DFT results

[PET-MAD-S 1.6 (machine-learned potential)] Y5LaSb6 (C2/m), (010) facet, 13.1 Å thick film: surface energy = 1.13 J/m2
[DFT-r2SCAN] Pd9Mg2Ca (P4/mmm), Pb_Mg center, 1 in every 4 substituted: lattice constant a = 4.033 Å, lattice constant c = 11.94 Å, mean distance from the doped site to its 12 nearest neighbours = 2.841 Å, change in volume per atom = 1.952 %
[DFT-HSE06] InZnAgSe3 (Cm), Hg_In center, 1 in every 6 substituted: substitution energy = 1.78 eV
[SCAN] GaZnTi (P63/mmc), Cd_Zn center, 25% Cd doping (remark: doubtful: the average over energy may be far from the value at the Fermi level itself, and can even change the other way): density of states within about 0.4 eV of the Fermi level = 0.448 states/eV per atom
[r2SCAN+SOC] AgSb3 (R-3m), neutral N interstitial, 52-atom cell: density of states within about 0.4 eV of the Fermi level = 0.449 states/eV per atom
[DFT-r2SCAN] omega-Ti, Sc_Ti center (14-fold site), 1 in every 36 substituted: lattice constant a = 4.577 Å, lattice constant c = 2.839 Å, mean distance from the doped site to its 14 nearest neighbours = 3.010 Å, change in volume per atom = 0.917 %
[r2SCAN+SOC] Au5MgSr (I-4m2), (100) facet, 14.3 Å thick film (remark: doubtful: it includes the strain energy of another functional's geometry): surface energy = 0.99 J/m2
[DFT (LDA)] Sn2CuS4 (I41/amd): density of states within about 0.4 eV of the Fermi level = 0.363 states/eV per atom
[RS-DDH] Te4O9 (R-3), Sb substituting for Te (6-fold site), 1 in 8: calculated gap between filled and empty levels = 0.000 eV
[DFT-PBEsol] NiCoRu (C2/m), (100) facet, 5.2 Å thick film: magnetic moment = 0.39 μB/atom
[DFT-HSE06] ZnCuPd3 (Cmcm), (001) facet, 8.1 Å thick film: calculated band gap = 0.00 eV
[MACE-MPA-0 (machine-learned potential)] BiAgAuSe3 (P21/m), v_Ag[0] center, vs. pure elements, 24 atoms/cell (remark: doubtful: the cells may differ in a second way, such as a distortion that only some of them made, so their differences needn't come from the stated change): formation energy = 0.60 eV
[optB86b-vdW] CdPd3 (P63/mmc): calculated band gap = 0.00 eV
[WC] Pb7S5Se2 (P-1), (110) facet, 8.2 Å thick film (remark: doubtful: it includes the strain energy of another functional's geometry): surface energy = 0.53 J/m2
[r2SCAN+rVV10] FeNi3 (P4/nmm), (100) facet, 7.3 Å thick film: work function = 4.27 eV
[HSE12s] InPd2Ce (P63/mmc), (10-10) facet, 4.0 Å thick film: work function = 3.23 eV
[DFT-r2SCAN] Sc2S3 (C2/c), (010) facet, 10.8 Å thick film: electron affinity = 4.12 eV
[r2SCAN+SOC] Cu4PtPd3 (Im-3m): formation energy = -0.13 eV/atom
[DFT-HSE06] Ni2LaBaAs2 (P-3m1), (11-20) facet, 4.1 Å thick film: density of states within about 0.2 eV of the Fermi level = 0.424 states/eV per atom
[r2SCAN+D3(BJ)] Sn3HfS2Se6 (Pm), I_S center (next to 1 Hf and 2 Sn), 1 in every 4 substituted: lattice constant a = 6.653 Å, lattice constant b = 3.788 Å, lattice constant c = 12.59 Å, mean distance from the doped site to its 3 nearest neighbours = 3.029 Å, change in volume per atom = 3.939 %
[DFT-PBEsol] CuNiIrBa (R3m), (11-20) facet, 8.4 Å thick film: work function = 3.53 eV
[PET-MAD-S 1.6 (machine-learned potential)] La2GaAl4Si (Amm2): shear modulus (Hill average) = 38.09 GPa, Young's modulus (Hill average) = 93.75 GPa, highest zone-centre vibration of the computed cell = 296.4 cm⁻¹, energy of mixing from La2GaAl5 and La2GaSi5 in the Amm2 structure = -19.67 meV/atom, Poisson's ratio (Hill average) = 0.231, longitudinal speed of sound in a polycrystal = 4.845 km/s
[PET-OMat-S (machine-learned potential)] Ge3Si2C3 (Fmm2), C_Ge[0] center (next to 2 Ge and 2 Si), vs. pure elements, 40 atoms/cell: formation energy = -0.89 eV
[vdW-DF-cx] Al2Rh3W (P4/mmm): density of states within about 0.2 eV of the Fermi level = 0.327 states/eV per atom